According to r²SCAN, the HfRu3Ga2 (10-10) surface (No. 164) (RuGa termination above HfRu) has a tensile surface stress averaged over directions of 1.6 N/m.
According to HSE, Al on Hf's site next to Ta on Hf's site in HfO2 (Pca21) (remark: some electrons of Al_Hf–Ta_Hf(-6) may be the host's own; Al_Hf–Ta_Hf(-6) may not be converged; some electrons of Al_Hf–Ta_Hf(-8) may be the host's own; Al_Hf–Ta_Hf(-8) may not be converged) has a transition level above valence band (-6/-8) of 5.95 eV and a transition level below conduction band (-6/-8) of 0.13 eV.
At the r2SCAN+rVV10 with HSE06 band edges level, Zn vacancy in AgZnInTe3 (Cm) (in the growth that favours it most) (remark: further charges may be stable) shows a formation energy with Fermi level in mid gap of 0.34 eV.
According to r2SCAN+rVV10 with HSE06 band edges, vanadium replacing antimony in tetradymite-type Sb2Te2Se has a unpaired electrons (charge 0) of 2 and a unpaired electrons (charge -1) of 3.